Within r2SCAN+rVV10, an YPd2Si(10-10) slab (P63/mmc) (7.3 Å thin film) is found to have a density of states N(E) averaged over approximately EF ± 0.2 eV of 0.715 states/eV per atom.
a Sc2SbS(100) slab (Pnma) (9.9 Å thin film) was studied in EV93, where its work function equals 3.8 eV.
A neutral Vac(V) center (site 2 of 2) in V3GaN (Cmcm) (vs. pure elements, 30 atoms/cell) was studied in DFT-HSE06 (remark: doubtful: it includes the strain energy of another functional's geometry), where its ΔEf equals 2.2 eV.
a Hf2Rh2Au(101) slab (P4/mbm) (10.3 Å thin film) was studied in optB86b-vdW (remark: doubtful: it includes the strain energy of another functional's geometry), where its specific surface energy equals 2.1 J/m².
An ultrathin sheet of Ni2AsSe2 (P63/mmc) (2 layers thick) was studied in r2SCAN+D3(BJ), where its work function equals 5.4 eV.
Within DFT-HSE06, wolframite-type indium vanadate (P2/c) is found to have an a-axis lattice constant of 4.730 Å, a cell parameter along the b axis of 5.632 Å, a cell parameter along the c axis of 4.930 Å, a ρ_calc of 5.814 g/cc, an average distance from each atom to its closest neighbor of 1.822 Å and a mean bond length at the In site for 6-fold coordination of 2.181 Å. As measured, InVO4 (phase not stated) has a density of 4.61 g/cm³ (crystalline phase).
Within DFT-r2SCAN, Ca4GeS5 (I4) is found to have a hole effective mass (harmonic mean over directions) of 0.805 m₀ and a median optical transition energy of 5.527 eV.
Within DFT-PBEsol, a RuRh2Pd(110) slab (P4/mmm) (7.6 Å thin film) is found to have a density of states N(E) averaged over approximately EF ± 0.2 eV of 1.309 states/eV per atom.
RhNi3 (Pm-3m) was studied in DFT (LDA), where its magnetic moment equals 0.5 μ_B/atom.
The (010) surface of Ga3NP2 (Imm2) (16.4 Å film) was studied in DFT-r2SCAN, where its specific surface energy equals 0.9 J/m².
Within DFT-HSE06, the (100) surface of Pt2PdB (Cmcm) (5.1 Å film) is found to have a density of states N(E) averaged over approximately EF ± 0.2 eV of 0.321 states/eV per atom.
A S(Cl) center (site 3 of 3) in a sheet of VNICl3 (S doping level: 8.33%) was studied in DFT-r2SCAN, where its theoretical largest gap near EF equals 0.704 eV and its theoretical HOMO-LUMO gap equals 0.704 eV.
Within DFT-r2SCAN, a (100) slab of BaNb2O6 (barium metaniobate) (Pbam) (12.1 Å thin film) is found to have a conduction band minimum below the vacuum level of 3.4 eV.
Within PET-OMat-S (machine-learned potential), Pd2PtCu2 (Pm) is found to have a shear sound speed (polycrystalline) of 2.157 km s⁻¹ and a Debye temperature ΘD from the average sound velocity of 298.5 K.
Within HSEsol, a Pb(Sb) center in Y8GaSb3Te4 (R-3m) (1 in every 6 substituted) is found to have a density of states N(E) averaged over approximately EF ± 0.4 eV of 0.232 states/eV per atom.
Within DFT (LDA), a La2YNi2B2N3(100) slab (I4/mmm) (5.5 Å thin film) (remark: doubtful: it includes the strain energy of another functional's geometry) is found to have a specific surface energy of 2.0 J/m².